First-principles data

Task: estimate the r²SCAN result for a (100) slab of MnFeSn4 in I422 (thickness t = 6.5 Å).
Answer: workfunction 4.23 eV

Q: What does optB88-vdW give for a neutral Ge vacancy in Sc2GeN in R-3m (28-atom cell, from the pure elements) (remark: doubtful: it includes the strain energy of another functional's geometry)?
A: The E_form is 1.91 eV.

Task: estimate the MS-B86bl result for a (110) slab of MgZrRhIn in F-43m (thickness t = 4.6 Å) (remark: doubtful: it includes the strain energy of another functional's geometry).
Answer: surface energy γ 1.32 J m-2

Task: estimate the MACE-MPA-0 (machine-learned potential) result for Cu2ZnIn2Se5 in Cm.
Answer: ΔEf -0.50 eV per atom

Q: What does PBEsol give for a (110) slab of ZrNi2Sn in Fm-3m (thickness t = 4.4 Å)?
A: The density of states N(E) averaged over approximately EF ± 0.2 eV is 0.922 states/eV per atom.

Q: What does PBEsol give for a (11-20) slab of Hf3ZrN3 in R3m (thickness t = 4.8 Å)?
A: The surface energy γ is 2.60 J m-2.

Q: What does r²SCAN give for Sc2Mo2BC2 in P1?
A: The avg. distance from B to its 2 NNs is 2.111 angstrom.

Q: What does vdW-DF-C09 give for an antimony substitutional on selenium (site 4 of 4) in TaW3S4Se4 in Cm (1 of 8 replaced)?
A: The density of states N(E) averaged over approximately EF ± 0.4 eV is 0.255 states/eV per atom.

Q: What does LDA give for FeCuGe4 in Fmmm?
A: The density of states N(E) averaged over approximately EF ± 0.4 eV is 0.390 states/eV per atom.

Q: What does HSE06 give for ZrNiGa in P-62m?
A: The calculated VBM–CBM gap is 0.00 eV.

Q: What does TM give for Au5AgSi in P4/mmm?
A: The density of states N(E) averaged over approximately EF ± 0.4 eV is 0.305 states/eV per atom.

Task: estimate the WC result for a (0001) slab of Au2Sb in P6_3/mmc (thickness t = 17.1 Å).
Answer: density of states N(E) averaged over approximately EF ± 0.2 eV 0.475 states/eV per atom

Task: estimate the HSE06 result for a neutral missing indium atom (site 6 of 7) in In7P2As2Sb3 in P1 (28-atom supercell, elemental reference states) (remark: doubtful: it includes the strain energy of another functional's geometry).
Answer: E_form 3.48 eV

Task: estimate the MACE-MPA-0 (machine-learned potential) result for a titanium substitutional on vanadium (site 2 of 3) in V7Ir in I4/mmm (1 of 28 replaced).
Answer: ΔE_sub 0.33 eV

Task: estimate the r2SCAN+rVV10 result for a (110) slab of Hf6N5 in C2/m (thickness t = 4.6 Å).
Answer: workfunction 3.72 eV

Task: estimate the HSE06 result for a (010) slab of Ca2O2Cl3 in C2/m (thickness t = 6.0 Å).
Answer: calculated VBM–CBM gap 0.00 eV